We ran r²SCAN on Ba5Ag2F12 (C2/m) and found that its electron effective mass m* is 0.74 m₀.
When Al9CrO12(BO3)2 (P1) is calculated with r²SCAN+U, the electron effective mass m* is 20.00 m₀.
We ran r²SCAN+rVV10 on NpSm$_{2}$K$_{2}$Se$_{6}$ (C2/m, monoclinic) and found that its electron effective mass m* is 4.60 m₀.
We ran r²SCAN on CsRb3Os2O8 (P-3m1) and found that its electron effective mass m* is 13.00 m₀.
When HgSiPH (P3m1, trigonal) is calculated with r²SCAN+rVV10, the electron effective mass m* is 0.23 m₀.
We ran r²SCAN on Al$_{2}$Ba$_{3}$N$_{4}$ (Pnna, orthorhombic) and found that its electron effective mass m* is 0.60 m₀.
We ran r²SCAN+rVV10 on C$_{8}$H$_{8}$Cl$_{3}$N$_{3}$O$_{4}$S$_{2}$ (P-1, triclinic) and found that its electron effective mass m* is 15.00 m₀.
We ran r²SCAN+U on Sn$_{2}$Ni$_{3}$Li$_{5}$O$_{10}$ (P-1, triclinic) and found that its electron effective mass m* is 2.30 m₀.